Compound & System & Theory & Remark & Result \\
\hline
amorphous In-Ga-Zn oxide (In:Ga:Zn = 1:2:1) & Ga atom (bonded to 4 O at 1.82 to 1.87 Å) (the lower in coupling of 2 such), defect-free, quenched sample 7 & r2SCAN with semicore states & such values missed their lab check; a learned potential made the glass & C_Q(⁷¹Ga) 11.3 MHz \\
amorphous mixed oxide of indium, gallium and zinc in the atomic proportions 2:1:2 & Ga atom (bonded to 5 O; 3.75 Å from the defect) at an O vacancy (charge 0; the missing O was bonded to 2 In and 1 Zn; nearest metals In at 1.9 Å, Zn at 2.3 Å, Zn at 2.6 Å, In at 2.7 Å and Zn at 3.2 Å) & r2SCAN & such values missed their lab check; a learned potential made the glass; it may ionize in a larger cell & C_Q(⁷¹Ga) 21.4 MHz; asymmetry η$_Q$ of the quadrupole coupling tensor 0.66 \\